Simulation summary

r²SCAN + spin-orbit coupling predicts that C<sub>6</sub>H<sub>9</sub>IS<sub>3</sub> [P-1] has a hole-band spin splitting of 0.00 meV, an α (VB spin splitting) of 0.00 eV Å, a spin splitting Δ<sub>CB</sub> of 0.00 meV and a spin-splitting coefficient α<sub>CB</sub> of 0.00 eV Å.
r²SCAN + spin-orbit coupling predicts that RbAl(NH<sub>2</sub>)<sub>4</sub> [P4/n] has a hole-band spin splitting of 0.00 meV, an α (VB spin splitting) of 0.00 eV Å, a spin splitting Δ<sub>CB</sub> of 0.00 meV and a spin-splitting coefficient α<sub>CB</sub> of 0.00 eV Å.
r²SCAN + spin-orbit coupling predicts that NaPbLaBr<sub>6</sub> [P-31c] has a hole-band spin splitting of 0.00 meV, an α (VB spin splitting) of 0.00 eV Å, a spin splitting Δ<sub>CB</sub> of 0.00 meV and a spin-splitting coefficient α<sub>CB</sub> of 0.00 eV Å.
r²SCAN + spin-orbit coupling gives Bi2TiO5 [Cmcm] a hole-band spin splitting of 0.00 meV, an α (VB spin splitting) of 0.00 eV Å, a spin splitting Δ<sub>CB</sub> of 0.00 meV and a spin-splitting coefficient α<sub>CB</sub> of 0.00 eV Å.
r²SCAN + spin-orbit coupling gives Ca<sub>2</sub>PbUO<sub>6</sub> [R3] a hole-band spin splitting of 96 meV, an α (VB spin splitting) of 0.34 eV Å and a spin splitting Δ<sub>CB</sub> of 66 meV.
r²SCAN + spin-orbit coupling predicts that CaSeO<sub>3</sub> [P2<sub>1</sub>/c] has a hole-band spin splitting of 0.00 meV, an α (VB spin splitting) of 0.00 eV Å, a spin splitting Δ<sub>CB</sub> of 0.00 meV and a spin-splitting coefficient α<sub>CB</sub> of 0.00 eV Å.
r²SCAN + spin-orbit coupling gives ScV<sub>3</sub>O<sub>9</sub> [C2/c] a hole-band spin splitting of 0.00 meV, an α (VB spin splitting) of 0.00 eV Å, a spin splitting Δ<sub>CB</sub> of 0.00 meV and a spin-splitting coefficient α<sub>CB</sub> of 0.00 eV Å.
r²SCAN + spin-orbit coupling gives Sr<sub>3</sub>Ga<sub>2</sub>As<sub>4</sub> [C2/c] a hole-band spin splitting of 0.00 meV, an α (VB spin splitting) of 0.00 eV Å, a spin splitting Δ<sub>CB</sub> of 0.00 meV and a spin-splitting coefficient α<sub>CB</sub> of 0.00 eV Å.
r²SCAN + spin-orbit coupling gives LaAuZnP<sub>2</sub> [P3m1] a hole-band spin splitting of 40 meV, an α (VB spin splitting) of 0.92 eV Å, a spin splitting Δ<sub>CB</sub> of 14 meV and a spin-splitting coefficient α<sub>CB</sub> of 0.34 eV Å.
r²SCAN + spin-orbit coupling predicts that Cu(NH3)Cl [I213] has a hole-band spin splitting of 0.00 meV and a spin splitting Δ<sub>CB</sub> of 0.00 meV.
r²SCAN + spin-orbit coupling gives Sr<sub>6</sub>N<sub>3</sub>ClF<sub>2</sub> [P-3m1] a hole-band spin splitting of 0.00 meV, an α (VB spin splitting) of 0.00 eV Å, a spin splitting Δ<sub>CB</sub> of 0.00 meV and a spin-splitting coefficient α<sub>CB</sub> of 0.00 eV Å.
r²SCAN + spin-orbit coupling gives Rb<sub>2</sub>LiBS<sub>3</sub> [C2] a hole-band spin splitting of 1 meV and a spin splitting Δ<sub>CB</sub> of 3 meV.
r²SCAN + spin-orbit coupling gives Fr<sub>3</sub>H<sub>2</sub>Br [P-3m1] a hole-band spin splitting of 0.00 meV, an α (VB spin splitting) of 0.00 eV Å, a spin splitting Δ<sub>CB</sub> of 0.00 meV and a spin-splitting coefficient α<sub>CB</sub> of 0.00 eV Å.
r²SCAN + spin-orbit coupling predicts that LuScO3 [P63cm] has a hole-band spin splitting of 0.00 meV and a spin splitting Δ<sub>CB</sub> of 0.00 meV.
r²SCAN + spin-orbit coupling predicts that RbUTaO<sub>6</sub> [Imma] has a hole-band spin splitting of 0.00 meV, an α (VB spin splitting) of 0.00 eV Å, a spin splitting Δ<sub>CB</sub> of 0.00 meV and a spin-splitting coefficient α<sub>CB</sub> of 0.00 eV Å.
r²SCAN + spin-orbit coupling predicts that C6H8Li2O10S2 [P-1] has a hole-band spin splitting of 0.00 meV, an α (VB spin splitting) of 0.00 eV Å, a spin splitting Δ<sub>CB</sub> of 0.00 meV and a spin-splitting coefficient α<sub>CB</sub> of 0.00 eV Å.
r²SCAN + spin-orbit coupling gives Na3PaGe2S6 [C2/m] a hole-band spin splitting of 0.00 meV, an α (VB spin splitting) of 0.00 eV Å, a spin splitting Δ<sub>CB</sub> of 0.00 meV and a spin-splitting coefficient α<sub>CB</sub> of 0.00 eV Å.
r²SCAN + spin-orbit coupling gives ordered AgSe<sub>0.5</sub>S<sub>1.5</sub> [Cc] a hole-band spin splitting of 6 meV, an α (VB spin splitting) of 0.09 eV Å, a spin splitting Δ<sub>CB</sub> of 0.00 meV and a spin-splitting coefficient α<sub>CB</sub> of 0.10 eV Å.
r²SCAN + spin-orbit coupling predicts that C<sub>17</sub>H<sub>18</sub>O<sub>5</sub> [C2] has a hole-band spin splitting of 0.00 meV and a spin splitting Δ<sub>CB</sub> of 0.00 meV.
r²SCAN + spin-orbit coupling gives Ba<sub>5</sub>Re<sub>3</sub>O<sub>15</sub>(NO<sub>3</sub>) [P6<sub>3</sub>cm] a hole-band spin splitting of 0.00 meV and a spin splitting Δ<sub>CB</sub> of 0.00 meV.
r²SCAN + spin-orbit coupling gives ordered Cs<sub>0.5</sub>Na<sub>0.5</sub>AgCl<sub>2</sub> [I222] a hole-band spin splitting of 0.00 meV, an α (VB spin splitting) of 0.07 eV Å and a spin splitting Δ<sub>CB</sub> of 0.00 meV.
r²SCAN + spin-orbit coupling predicts that Pt<sub>3</sub>TeO<sub>8</sub> [P6<sub>3</sub>mc] has a hole-band spin splitting of 11 meV, an α (VB spin splitting) of 0.12 eV Å, a spin splitting Δ<sub>CB</sub> of 41 meV and a spin-splitting coefficient α<sub>CB</sub> of 0.24 eV Å.
r²SCAN + spin-orbit coupling predicts that Ca<sub>5</sub>V<sub>3</sub>O<sub>12</sub>Cl [P6<sub>3</sub>/m] has a hole-band spin splitting of 0.00 meV, an α (VB spin splitting) of 0.00 eV Å, a spin splitting Δ<sub>CB</sub> of 0.00 meV and a spin-splitting coefficient α<sub>CB</sub> of 0.00 eV Å.
r²SCAN + spin-orbit coupling gives PbAl<sub>2</sub>Cl<sub>8</sub> [C2/c] a hole-band spin splitting of 0.00 meV, an α (VB spin splitting) of 0.00 eV Å, a spin splitting Δ<sub>CB</sub> of 0.00 meV and a spin-splitting coefficient α<sub>CB</sub> of 0.00 eV Å.
r²SCAN + spin-orbit coupling gives CsKZnSn [P2<sub>1</sub>/m] a hole-band spin splitting of 0.00 meV, an α (VB spin splitting) of 0.00 eV Å, a spin splitting Δ<sub>CB</sub> of 0.00 meV and a spin-splitting coefficient α<sub>CB</sub> of 0.00 eV Å.
r²SCAN + spin-orbit coupling predicts that Ge2S5 [P-1] has a hole-band spin splitting of 0.00 meV, an α (VB spin splitting) of 0.00 eV Å, a spin splitting Δ<sub>CB</sub> of 0.00 meV and a spin-splitting coefficient α<sub>CB</sub> of 0.00 eV Å.
r²SCAN + spin-orbit coupling predicts that C<sub>21</sub>H<sub>16</sub>O [P-1] has a hole-band spin splitting of 0.00 meV, an α (VB spin splitting) of 0.00 eV Å, a spin splitting Δ<sub>CB</sub> of 0.00 meV and a spin-splitting coefficient α<sub>CB</sub> of 0.00 eV Å.
r²SCAN + spin-orbit coupling gives ordered Ba<sub>0.5</sub>Ca<sub>0.5</sub>CrO<sub>4</sub> [P-3m1] a hole-band spin splitting of 0.00 meV, an α (VB spin splitting) of 0.00 eV Å, a spin splitting Δ<sub>CB</sub> of 0.00 meV and a spin-splitting coefficient α<sub>CB</sub> of 0.00 eV Å.
r²SCAN + spin-orbit coupling predicts that ordered Ge<sub>0.5</sub>Si<sub>0.5</sub>F<sub>3</sub> [Fmmm] has a hole-band spin splitting of 0.00 meV, an α (VB spin splitting) of 0.00 eV Å, a spin splitting Δ<sub>CB</sub> of 0.00 meV and a spin-splitting coefficient α<sub>CB</sub> of 0.00 eV Å.
r²SCAN + spin-orbit coupling gives BaHgGeSe4 [Ama2] a hole-band spin splitting of 0.00 meV, an α (VB spin splitting) of 0.09 eV Å, a spin splitting Δ<sub>CB</sub> of 0.00 meV and a spin-splitting coefficient α<sub>CB</sub> of 0.14 eV Å.
r²SCAN + spin-orbit coupling gives Rb<sub>2</sub>CdZn<sub>2</sub>S<sub>4</sub> [C2/m] a hole-band spin splitting of 0.00 meV, an α (VB spin splitting) of 0.00 eV Å, a spin splitting Δ<sub>CB</sub> of 0.00 meV and a spin-splitting coefficient α<sub>CB</sub> of 0.00 eV Å.
r²SCAN + spin-orbit coupling gives ScSeCl [P4<sub>2</sub>/mmc] a hole-band spin splitting of 0.00 meV, an α (VB spin splitting) of 0.00 eV Å, a spin splitting Δ<sub>CB</sub> of 0.00 meV and a spin-splitting coefficient α<sub>CB</sub> of 0.00 eV Å.